Formula; Space group; System; Functional; Remark; Result
AsBiSr3; Pmmn; -; r2SCAN-L; -; mh* (harmonic average over directions) 0.881 m₀
Sb4O2S2TeSe; Cm; -; MS-B86bl; doubtful: it includes the strain energy of another functional's geometry; formation energy per atom -0.46 eV atom⁻¹
N4Ti3V; Cmmm; neutral vanadium vacancy defect, 32-atom cell, from the pure elements; mBEEF; doubtful: it includes the strain energy of another functional's geometry; formation energy 1.28 eV
RhRuTiZn; F-43m; -; HSE; doubtful: it includes the strain energy of another functional's geometry; formation energy per atom -0.74 eV atom⁻¹
N2Ti3V; Imma; -; PET-OMAD-S (machine-learned potential); -; "largest normal-mode wavenumber at the simulation cell's Brillouin-zone center 669.3 1/cm; mixing energy relative to Ti2N and V2N in the P42/mnm structure 9.175 meV atom⁻¹"
Ca2HfO4(100) surface; Pbam; 8.5 Å film; PET-OMat-S (machine-learned potential); -; surface energy γ 1.36 J m⁻²
Fe2Pt5Ni3; P4/mmm; (101) surface, 10.6 Å film; GGA-PBEsol; -; magnetic moment 0.99 μ_B/atom
Mg4Pt2PdAu; R-3m; -; EAM (force field); without LO-TO splitting; highest Γ-point phonon frequency 302 1/cm
rock-salt NY; Fm-3m; Cr dopant on an Y site, 1 in 16; GGA-PBEsol; -; "a-axis length 4.814 Å; average nearest-neighbor distance at the 6-coordinate dopant site 2.316 Å; change in cell volume per atom -2.590 %"
C4Ti2VW(010) surface; C2/m; 6.0 Å film; r²SCAN; -; density of states N(E) averaged over approximately EF ± 0.2 eV 0.493 states/eV per atom
Ge2IrPt(010) surface; P21/m; 5.5 Å film; v2-sregTM; doubtful; density of states N(E) averaged over approximately EF ± 0.2 eV 0.487 states/eV per atom
Cu4FePt3; P-1; -; r2SCAN+rVV10; -; magnetic moment 0.42 μ_B/atom
CuAu-type IrNb; -; Al dopant on a Nb site, 12.5% Al; GGA-PBEsol; -; density of states N(E) averaged over approximately EF ± 0.4 eV 0.632 states/eV per atom
Ir3NiSc4; I4/mmm; Co dopant on an Ir site (site 1 of 2), 1 in 12; r²SCAN; -; density of states N(E) averaged over approximately EF ± 0.4 eV 0.423 states/eV per atom
wurtz-stannite Ag2CdS4Sn; -; Li dopant on an Ag site, 1 in 8; r²SCAN; -; "a-axis length 8.045 Å; lattice parameter b 7.190 Å; cell length c 6.746 Å; average nearest-neighbor distance at the 4-coordinate dopant site 2.462 Å; change in cell volume per atom -0.827 %"
AsS2Y3(100) surface; Immm; 3.9 Å film; r²SCAN; -; surface energy γ 1.20 J m⁻²